When the (100) surface of ScTi2Ga4 (I4/mmm) (ending in 2 Ga over ScTi2) is calculated with r2SCAN, the specific surface energy is 1.78 J/m². When a (100) slab of LiYW2O8 (P2/c) (O termination above half a plane of Li and O) is calculated with r2SCAN, the specific surface energy is 0.47 J/m². When a (001) slab of CrB-type NbB (Cmcm) (NbB termination above NbB) is calculated with r2SCAN, the specific surface energy is 3.32 J/m². When a (101) slab of Sr3W2N6 (I4/mmm) (WN termination above N) is calculated with r2SCAN, the specific surface energy is 1.00 J/m². We ran r2SCAN on the (100) surface of Co3Ga (Pmmn) (ending in Co3Ga over Co3Ga) and found that its specific surface energy is 1.66 J/m². When a (111) slab of TaRu3 (Pm-3m) (TaRu3 termination above TaRu3) is calculated with r2SCAN, the specific surface energy is 2.50 J/m². We ran r2SCAN on the (103) surface of Au2Be (I4/mmm) (ending in Au over Be) and found that its specific surface energy is 1.04 J/m². We ran r2SCAN on a (100) slab of Sr2CuInO3S (P4/nmm) (Sr2CuInO3S termination above Sr2CuInO3S) and found that its specific surface energy is 0.79 J/m². When a (101) slab of Th2S3-type Ti2O3 (O termination above O and TiO) is calculated with r²SCAN+U, the specific surface energy is 1.46 J/m². We ran r2SCAN on a (110) slab of Cd2BeO3 (Cmc21) (O termination above CdBeO) and found that its specific surface energy is 1.11 J/m². When a (001) slab of Os4Al13 (C2/m) (half a plane of Al termination above Al and Al) is calculated with r2SCAN, the specific surface energy is 1.69 J/m². When a (001) slab of CuMg(SeO4)2 (P21/c) (O termination above O, Se, O and O) is calculated with r2SCAN, the specific surface energy is 0.74 J/m². We ran r2SCAN on the (10-11) surface of Y5Ge3 (P63/mcm) (ending in half a plane of Y over Ge) and found that its specific surface energy is 1.35 J/m². We ran r2SCAN on a (111) slab of L12 FePd3 (FePd3 termination above FePd3) and found that its specific surface energy is 1.62 J/m². We ran r2SCAN on the (001) surface of Ba2NdBiO6 (C2/m) (ending in half a plane of Bi over 2 O) and found that its specific surface energy is 1.10 J/m². When a (111) slab of MgCu2-type HfMo2 (half a plane of Mo termination above Hf) is calculated with r2SCAN, the specific surface energy is 3.10 J/m². We ran r²SCAN+rVV10 on a (101) slab of ordered Cd0.5Zn0.5Te0.75Se0.25 (C2) (Cd2Zn2Te3Se termination above Cd2Zn2Te3Se) and found that its specific surface energy is 0.42 J/m². We ran r2SCAN on a (10-10) slab of Ca3SeS2 (P-3m1) (half a plane of CaSe termination above CaS) and found that its specific surface energy is 1.07 J/m². When a (10-10) slab of CaGa2 (P63/mmc) (half a plane of Ca termination above Ga) is calculated with r2SCAN, the specific surface energy is 1.25 J/m². We ran r2SCAN on a (101) slab of NiPdGe (P4/nmm) (Pd termination above Ni) and found that its specific surface energy is 1.58 J/m². We ran r2SCAN on a (0001) slab of calcite-type NaNO3 (half a plane of Na termination above NO3) and found that its specific surface energy is 0.35 J/m². We ran r2SCAN on a (010) slab of MoNi3 (Pmmn) (half a plane of Ni termination above MoNi) and found that its specific surface energy is 2.88 J/m². We ran r²SCAN+rVV10 on a (100) slab of As2TeSe2 (C2/m) (Te termination above As) and found that its specific surface energy is 0.21 J/m². We ran r2SCAN on a (10-2) slab of Y4C7 (P21/c) (C termination above YC, C and Y) and found that its specific surface energy is 0.92 J/m². We ran r2SCAN on a (100) slab of Nb2VO6 (P42/mnm) (3 O termination above Nb2V) and found that its specific surface energy is 1.22 J/m². We ran r²SCAN+U on the (11-20) surface of CaCo2F6 (P-31m) (ending in 2 F over F) and found that its specific surface energy is 0.70 J/m². When a (001) slab of Sr3Sn2O7 (I4/mmm) (O termination above Sr) is calculated with r2SCAN, the specific surface energy is 0.86 J/m². We ran r2SCAN on a (010) slab of CaScO(BO3) (Pnma) (half a plane of CaScO(BO3) termination above CaScO(BO3)) and found that its specific surface energy is 0.93 J/m². We ran r2SCAN on the (101) surface of CoIr (I41/amd) (ending in Co over Ir) and found that its specific surface energy is 2.47 J/m². When a (111) slab of MnRh (Pm-3m) (half a plane of Rh termination above Mn) is calculated with r2SCAN, the specific surface energy is 2.25 J/m². We ran r2SCAN on a (011) slab of gamma-Mo4O11 (Pnma) (half a plane of O termination above MoO) and found that its specific surface energy is 0.80 J/m². We ran r2SCAN on a (001) slab of CrSnO4 (P21/c) (O termination above O and CrSn) and found that its specific surface energy is 1.44 J/m².